Crystal, Symmetry, Case, Theory, Result
RhLaGeF, "P4/nmm, #129", -, DFT (r2SCAN), resistivity times mean free path along worst axis 242 ×10⁻¹⁶ Ω m²
CsCoCl3·2H2O, "Pcca, #54", -, r2SCAN+U, magnetic moment 0.00 μB/atom
AlBeH5, "P2_1, #4", -, DFT (r2SCAN), mean Bader basin volume (Be) 2.1 Å³; mean Bader basin volume (Al) 4.4 Å³; mean Bader basin volume (H) 10.9 Å³
PbMg2Cl6, P-31m, -, r2SCAN+rVV10, volume 24.8 Å³/atom
La7Br12Cl, "R-3, #148", -, r2SCAN+rVV10 shifted to the HSE06 gap, refractive index at 589 nm (across c) 1.46; refractive index at 589 nm (along c) 0.70
Au6AgPd, "Amm2, #38", -, DFT (r2SCAN), interband ε2 (3 eV) 8.8; interband ε2 (5 eV) 4.8
AuAgTl2Te2, "P-6m2, #187", -, r2SCAN+rVV10, reflectance (450 nm) 45 %; reflectance (550 nm) 44 %; reflectance (633 nm) 42 %; reflectance (650 nm) 41 %
C24H30Cl2N2O6, P-1, -, r2SCAN+rVV10, "electrons per atom (filled shells, C 2p) 2.7; band centre from the valence band top (filled shells, C 2p) -4.17 eV; electrons per atom (filled shells, H 1s) 0.7; band centre from the valence band top (filled shells, H 1s) -4.84 eV; electrons per atom (filled shells, O 2p) 4.7; band centre from the valence band top (filled shells, O 2p) -3.01 eV"
Ni2Pd8Ag, C2/m, -, DFT (r2SCAN), log moment slope with log volume 0.33; hydrostatic bulk modulus 168 GPa
AlAu4Mg2Sr, "R-3m, #166", -, DFT (r2SCAN), states at the Fermi level per eV per atom of its element (Sr 4d) 0.83; states at the Fermi level per eV per atom of its element (Au 5d) 0.080; states at the Fermi level per eV per atom of its element (Al 3p) 0.62
Sn2La2Sr, "P4/mbm, #127", 119Sn Mössbauer resonance, DFT (r2SCAN), isomer shift against CaSnO3 or SnO2 (Sn) 1.87 mm/s; quadrupole splitting (Sn) -1.46 mm/s; field gradient Vzz (Sn) 17.6 ×10²¹ V/m²; field gradient's asymmetry (Sn) 0.03
RuFeP, "P4/nmm, #129", -, DFT (r2SCAN), mean interband ε2 from 800 to 2500 nm 35
ErDyCl6, "C2, #5", -, r2SCAN+rVV10 shifted to the HSE06 gap, refractive index at 589 nm (perpendicular to the ab plane) 1.74; refractive index at 589 nm (along a) 1.77; refractive index at 589 nm (along b) 1.77
ErScS3, Pnma, -, DFT (r2SCAN), mean Bader charge (Er) 2.00 e; mean Bader charge (Sc) 1.87 e; mean Bader charge (S) -1.29 e
Sc2Cr4In3C3, C2/c, -, DFT (r2SCAN), plasma frequency 2.43 eV; rms Fermi velocity 3.40 ×10⁵ m/s; resistivity times mean free path 30.5 ×10⁻¹⁶ Ω m²; lowest plasma frequency 1.19 eV; highest plasma frequency 2.94 eV; resistivity times mean free path along best axis 21.3 ×10⁻¹⁶ Ω m²
C28H24N8O10Zn, "P-1, #2", -, r2SCAN+rVV10, distance to the next valence band 0.00 eV
Co3W, "P-6m2, #187", -, DFT (r2SCAN), interband ε2 (3 eV) 21; interband ε2 (5 eV) 7.5
AgH2F6, "C2/m, #12", -, r2SCAN+rVV10 shifted to the HSE06 gap, refractive index at 589 nm (at 12° from c) 1.87; refractive index at 589 nm (at 8° from b) 1.90; refractive index at 589 nm (nearly perpendicular to the bc plane) 2.10
CrVTi, "Amm2, #38", -, DFT (r2SCAN), volume 14.1 Å³/atom
CoNiMg14O16, "P4/mmm, #123", -, r2SCAN+U, "electrons per atom (filled shells, Ni 3d) 8.2; band centre from the valence band top (filled shells, Ni 3d) -2.82 eV; electrons per atom (filled shells, Co 3d) 7.2; band centre from the valence band top (filled shells, Co 3d) -2.37 eV; electrons per atom (filled shells, O 2p) 5.5; band centre from the valence band top (filled shells, O 2p) -2.74 eV"
HfSc2YN4, "P2/m, #10", -, DFT (r2SCAN), formation energy -2.07 eV/atom
Sc2La2Sb2P, "I4/mmm, #139", -, r2SCAN+rVV10, reflectance (450 nm) 35 %; reflectance (550 nm) 36 %; reflectance (633 nm) 33 %; reflectance (650 nm) 32 %
C4H4CdN4O6, "P2_1/c, #14", -, r2SCAN+rVV10, elastic constant (C46) -2.2 GPa
Na2Cu2HfSe4, C2/m, -, r2SCAN with spin–orbit coupling, valence spin splitting 0.00 meV; valence spin splitting coefficient α 0.00 eV Å; conduction spin splitting 0.00 meV; conduction spin splitting coefficient α 0.00 eV Å